Task: estimate the harmonic transition-state theory on optB88-vdW//rev-vdW-DF2 result for the reaction Al(C2H5)2* + CuCl* → Al(C2H5)2Cl* + Cu* on the Al-terminated θ-CuAl2(001) surface (remark: the same calculation in rev-vdW-DF2 missed its lab check on barriers).
Answer: log10 of the forward rate constant in s⁻¹ (200 °C, per site at unit coverages) 8.2, log10 of the forward rate constant in s⁻¹ (300 °C, per site at unit coverages) 9.0 and log10 of the forward rate constant in s⁻¹ (400 °C, per site at unit coverages) 9.5

Task: estimate the r2SCAN on r2SCAN+rVV10 geometries result for an F atom (in C4F6; bonded to C; F-C 1.37 Å; one of 3 alike) of reacted hexafluorobutadiene (inserted into a surface Ge-Si bond) on Si0.5Ge0.5(100)-(2×1):H with one H per dimer atom (at a coverage of 0.82/nm²) (remark: one random arrangement of the alloy; other products may be lower).
Answer: Bader charge of F (ground state) -0.66 e, Bader charge of F (with the core hole, counting its charge) 0.06 e, adsorbate's gain of Bader electrons with the core hole (which overstates the charge transfer) 0.30 and range of the initial-state F 1s shifts over the like atoms (highest less lowest) 0.19 eV

Task: estimate the r²SCAN result for an O atom (bonded to 3 Ga; 3.18 Å from the defect) at an O vacancy holding two H (charge +2; as one H on metal and a hydroxyl; the missing O was bonded to 1 In and 2 Ga; nearest metals Ga at 1.6 Å, Ga at 2.0 Å, In at 2.6 Å, Ga at 3.2 Å and Ga at 3.3 Å) in amorphous multicomponent oxide with In, Ga and Zn cations in a mole ratio of 1:4:1 (remark: such values missed their lab check; a learned potential made the glass).
Answer: quadrupole coupling C_Q of ¹⁷O 5.14 MHz and field-gradient asymmetry η 0.53

Q: What does PBEsol on rescaled r2SCAN geometries give for F trapped at a vacancy of N in WN (Pm-3m) (remark: not checked against measurements; the lowest interstitial has a host atom off its site, which may take a high barrier to reach; in the undisturbed crystal it would dissolve less, bind to vacancies much more strongly and perhaps move faster)?
A: The log10 of the vacancies per host atom needed to trap half of the F (100 °C) is -46.0, the log10 of the vacancies per host atom needed to trap half of the F (400 °C) is -25.3 and the log10 of the vacancies per host atom needed to trap half of the F (800 °C) is -15.8.

Q: What does RPBE//rev-vdW-DF2 give for the reaction SiCl3I* → SiCl3* + I* on Si-terminated IrSi(011) (axes b < a < c) (remark: the reactant is unbound in this method, so this means little)?
A: The activation barrier from the adsorbed reactant is 0.44 eV.

Task: estimate the scalar-relativistic PBE0 result for an isolated neutral Sr–Zr atom pair (lowest-lying state found, measured from the free-atom dissociation limit) (remark: not checked against measurements).
Answer: interaction energy (0.3 Å apart) 9480.7 eV, interaction energy (0.35 Å apart) 6324.3 eV, interaction energy (0.4 Å apart) 4440.5 eV, interaction energy (0.45 Å apart) 3241.5 eV, interaction energy (0.5 Å apart) 2319.2 eV and interaction energy (0.6 Å apart) 1262.4 eV

Q: What does ωB97M-V/SMD//B3LYP-D4 with no outer waters give for the aqueous conversion of [Al(C7H4O3)(H2O)4]⁺ (octahedral, singlet, ligand bound by 1 carboxyl O and 1 phenolic O) to [Al(C7H5O3)(OH)(H2O)3]⁺ (octahedral, singlet, ligand bound by 1 carboxyl O and 1 phenolic O, protonated at carboxyl O) (balanced by liquid water; ligand, in any protonation state: salicylate) (remark: not checked against measurements)?
A: The standard Gibbs energy change at 25 °C is 18.6 kJ/mol.

Task: estimate the r²SCAN result for GaAs:Zn (F-43m, N_Zn = 6.9×10²⁰ cm⁻³, 3.12% of Ga sites) (ordered array of charge-neutral dopants, undoped r2SCAN cell parameters, dopant point group -43m) (remark: not checked against measurements).
Answer: mean nearest-neighbor distance of Zn 2.435 Å, displacement of Zn from the lattice site 0.00 Å and mean nearest-neighbor distance of the replaced atom in the undoped host 2.454 Å

Task: estimate the r2SCAN+rVV10 result for MoOCl4 adsorbed on a full inhibitor layer of butanethiol (bound by BuSH → C4H9S* + ½ H2; 5.9 per nm²), less one molecule per cell, on clean (110) facet of Mo (in-plane cell area 1.54 nm²) (remark: not checked against measurements; the inhibitors move aside, over an unknown barrier).
Answer: molecular adsorption energy (negative if bound) -5.02 eV

Task: estimate the HSE06 + transition-state theory with a kT/h prefactor result for regular homopolar Ge-Ge bond near the GeO2/Ge(001) interface (1.1 Å into the Ge from interface 1, total charge 0, reaction: among the atoms of Ge-Ge + NH3, a step that breaks Ge-Ge, Ge-Ge, Ge-N and N-H and forms Ge-H, Ge-N and Ge-H) (remark: one path at one site in one model; a more direct path may be much lower; not checked against measurements).
Answer: log10 of the zero-point-corrected forward rate per second (at 125 °C) -25.3, log10 of the zero-point-corrected forward rate per second (at 400 °C) -9.5, log10 of the zero-point-corrected reverse rate per second (at 125 °C) 7.0 and log10 of the zero-point-corrected reverse rate per second (at 400 °C) 9.7

Task: estimate the dielectric-dependent r2SCAN hybrid on r2SCAN geometries result for the Frank partial bounding an extrinsic stacking fault in GaSb (No. 216) (b = 1/3⟨111⟩, line direction ⟨110⟩, stacking fault on (111), lowest-energy core structure found, dislocation dipole array with core separation 22 Å) (remark: the same calculation in HSE06 missed its lab check; the cell has little or no gap, so it may not be converged; an electronic state is unsure).
Answer: highest filled level above the bulk valence band (over both cores, with a bulk gap of 0.7 eV) 0.17 eV and lowest empty level above the bulk valence band (over both cores, with a bulk gap of 0.7 eV) 0.34 eV

Q: What does r²SCAN give for an O atom (bonded to 1 In and 2 Ga; 3.27 Å from the defect) at interstitial H (charge +1; as a hydroxyl; nearest metals Ga at 2.5 Å, Ga at 2.5 Å, Ga at 2.7 Å, Ga at 3.3 Å and Ga at 3.5 Å) in a-InGaO (In:Ga = 1:2) (remark: not checked against measurements; a learned potential made the glass; without the cell's charged background, about 0.2 eV higher per unit of positive charge; with the core hole its sign may differ)?
A: The initial-state O 1s binding-energy shift (relative to its element's mean in the defect-free film) is -0.09 eV and the initial-state O 1s binding-energy shift (relative to the same atom without the defect) is 0.11 eV.